r²SCAN+rVV10 gives P42/mnm V8N(100) on Fm-3m GeTe(100) a shortest distance across the interface of 2.52 Å and an interface dipole Δ of 0.265 eV.
r²SCAN+rVV10 with HSE06 band edges gives the cubic BeS (100)/tetragonal SnO2 (100) heterointerface, fit 2 a VBO (film relative to the substrate) of 2.42 eV and a CBO (film relative to the substrate) of 3.64 eV.
r²SCAN+rVV10 predicts that tetragonal TiAl (101)/rhombohedral BiAlO3 (11-20) has a shortest distance across the interface of 1.81 Å.
r²SCAN+rVV10 with HSE06 band edges gives Pnma YCuS2(100) on P-4m2 AlGaAs2(001) [zincblende (100)] a VBO (film relative to the substrate) of -1.11 eV and a CBO (film relative to the substrate) of -0.209 eV.
r²SCAN+rVV10 with HSE06 band edges predicts that the cubic PbTe (110)/tetragonal Zr3GeO8 (101) heterointerface has a VBO (film relative to the substrate) of 3.58 eV and a CBO (film relative to the substrate) of -1.75 eV.
r²SCAN+rVV10 predicts that L12 ThRh3 (100)/cubic CsBr (100), fit 3 has a shortest distance across the interface of 2.61 Å and an interface dipole Δ of 0.372 eV.
r²SCAN+rVV10 predicts that tetragonal TiAl (101)/hexagonal Mg (0001) has an ideal work of separation (W_sep) of 2.04 J m-2, a shortest distance across the interface of 2.69 Å and a contact potential difference Φ(film) − Φ(substrate) of 0.565 eV.
PBEsol predicts that NbSn2 (Fddd) has a bulk modulus of 109 GPa.